First-principles data

| Formula | Symmetry | Case | Method | Remark | Defect formation energy [eV] |
|---|---|---|---|---|---|
| PtNiCu2Al6 | P3m1 | neutral Cu vacancy (next to 8 Al and 3 Pt), 30-atom cell, from the pure elements | GGA-PBEsol | - | 0.8 |
| tetragonal Mg3AgCu2 | P4/mmm | C_i (q = 0), 24-atom supercell, referenced to the pure elements | r2SCAN-L | doubtful: it includes the strain energy of another functional's geometry | 1.6 |
| tetragonal Zr4GaSi | I422 | Zr_i (q = 0), 24-atom supercell, referenced to the pure elements | GGA-PBEsol | - | 4.8 |
| trigonal SrCu2SnSb2 | P-3m1 | Vac_Sb (q = 0), 24-atom supercell, referenced to the pure elements | HSE | doubtful: it includes the strain energy of another functional's geometry | 2.7 |
| laitakarite (Bi4Se2S) | - | Se_Bi (q = 0) (6-fold site), 28-atom supercell, referenced to the pure elements | SevenNet-0 (machine-learned potential) | doubtful: it includes the strain energy of another functional's geometry | 1.0 |
| orthorhombic Nb4VC2N3 | Amm2 | Va_Nb (q = 0) (site 2 of 4), 50-atom supercell, referenced to the pure elements | r2SCAN+SOC | doubtful: it includes the strain energy of another functional's geometry | 3.0 |
| Tl2SeCl2Br4 | I4/m | neutral Se vacancy, 36-atom cell, from the pure elements | OFR2 | doubtful: it includes the strain energy of another functional's geometry | 3.4 |
| tetragonal Ti2MnPt2PdAl2 | P-4m2 | Vac_Al (q = 0), 32-atom supercell, referenced to the pure elements | GGA-PBEsol | - | 2.8 |
| monoclinic MgLaCu2Si2 | C2/m | Mg_Si (q = 0), 24-atom supercell, referenced to the pure elements | PET-MAD-S 1.6 (machine-learned potential) | - | 1.5 |
| rhombohedral V6WO12 | R-3 | Va_O (q = 0) (4-fold site), 38-atom supercell, referenced to the pure elements | HSE | doubtful: it includes the strain energy of another functional's geometry | 5.1 |
| tetragonal Sr2Pd4CuGe3 | P-4m2 | Ge_Pd (q = 0) (site 3 of 3), 30-atom supercell, referenced to the pure elements | PET-OMAD-S (machine-learned potential) | - | 0.3 |
| monoclinic ordered Mg0.125Zn0.875S0.125Se0.875 | Cm | Mg_i (q = 0), 32-atom supercell, referenced to the pure elements | MACE-MPA-0+D3(BJ) (machine-learned potential) | - | 1.1 |
| tetragonal ScRhAu2 | P4/mmm | Au_Sc (q = 0), 32-atom supercell, referenced to the pure elements | r2SCAN-L | doubtful: it includes the strain energy of another functional's geometry | 2.8 |
| Ta5WAl2C4 | P-3m1 | neutral C-on-Al antisite, 48-atom cell, from the pure elements | r2SCAN+SOC | doubtful: it includes the strain energy of another functional's geometry | 3.9 |
| orthorhombic CaZnO2 | Pnma | Vac_Ca (q = 0), 32-atom supercell, referenced to the pure elements | GGA-PBEsol | doubtful | 8.1 |
| W3GaAl3Ge2 | C2 | neutral C interstitial, 27-atom cell, from the pure elements | vdW-DF3-opt1 | doubtful: it includes the strain energy of another functional's geometry | 2.1 |
| trigonal CsVS2O8 | P-3 | Li_i (q = 0), 36-atom supercell, referenced to the pure elements | HSE | doubtful: it includes the strain energy of another functional's geometry | -1.4 |
| orthorhombic Nb5W | Cmmm | W_Nb (q = 0) (next to 8 Nb), niobium-rich, 24 atoms/cell | MACE-MPA-0 (machine-learned potential) | - | 0.0 |
| Hf3Fe2Ni | P4/mmm | neutral Ni vacancy, 24-atom cell, from the pure elements | r2SCAN-L | doubtful: it includes the strain energy of another functional's geometry | 1.4 |
| hexagonal MnPd3 | P63/mmc | O_i (q = 0), manganese-rich, 24 atoms/cell | r²SCAN | - | -0.4 |
| tetragonal Zr2RuGe2 | P4/mbm | Zr_Ru (q = 0), 30-atom supercell, referenced to the pure elements | GGA-PBEsol | - | 1.5 |
| tetragonal Au7AgGa2Sb2 | I4/mmm | Vac_Au (q = 0) (12-fold site), 24-atom supercell, referenced to the pure elements | HSE | doubtful: it includes the strain energy of another functional's geometry | 0.6 |
| Ti3GeN2 | P63/mmc | neutral Ge vacancy, 48-atom cell, from the pure elements | SG4 | doubtful: it includes the strain energy of another functional's geometry | 2.4 |
| tetragonal Ta2CuAl5 | P4/mmm | Vac_Al (q = 0) (next to 8 Al and 4 Ta), 32-atom supercell, referenced to the pure elements | r²SCAN | - | 3.1 |
| tetragonal LiSr2AgO4 | P4/mmm | Vac_Li (q = 0), 32-atom supercell, referenced to the pure elements | PET-OMat-S+D3(BJ) (machine-learned potential) | - | 3.7 |
| cubic TiMnCoGe | F-43m | Co_Ge (q = 0), 32-atom supercell, referenced to the pure elements | optPBE-vdW | doubtful: it includes the strain energy of another functional's geometry | 1.5 |
| Ga2AlSb3 | Cm | neutral Ga vacancy, 36-atom cell, from the pure elements | r2SCAN+D3(BJ)+SOC | doubtful: it includes the strain energy of another functional's geometry | 2.5 |
| rhombohedral Cr4SnSe8 | R-3m | Vac_Cr (q = 0) (site 1 of 2), 26-atom supercell, referenced to the pure elements | LDA | doubtful: it includes the strain energy of another functional's geometry | 0.7 |
| In3AlAs2Sb2 | P1 | neutral Sb vacancy (next to 1 Al and 3 In), 32-atom cell, from the pure elements | HSE | doubtful: it includes the strain energy of another functional's geometry | 2.7 |
| Sr2GeTe4 | Ama2 | neutral Ge vacancy, 28-atom cell, from the pure elements | PET-OMat-S (machine-learned potential) | - | 1.5 |
| orthorhombic PdCuGaO4 | Imma | Ga_Cu (q = 0), 28-atom supercell, referenced to the pure elements | MACE-MPA-0 (machine-learned potential) | - | -2.5 |
| rhombohedral Ir2CuAl4 | R-3m | Vac_Cu (q = 0), 49-atom supercell, referenced to the pure elements | r²SCAN | - | 0.7 |